Calculated properties

Si(nPr)Cl3 adsorbed on 4H-SiC(0001), with one OH on each top Si atom, non-dissociative adsorption, θ = 1.02 nm⁻²
functional: r2SCAN+rVV10
remark: an idealized termination
min. nonbonded d(Cl···H), Cl in adsorbate, H in surface: 2.69 angstrom

SiH2Cl2 on GaN(0001) with 75% of top Ga sites capped by NH2 and 25% by NH3, non-dissociative adsorption, θ = 0.95 nm⁻²
functional: r2SCAN+rVV10
remark: the slab has an unscreened polarization field
min. nonbonded d(Cl···H), Cl in adsorbate, H in surface: 2.85 angstrom
maximum adsorption-induced Si–Cl bond length change: 0.008 angstrom
maximum adsorption-induced Si–H bond length change: -0.002 angstrom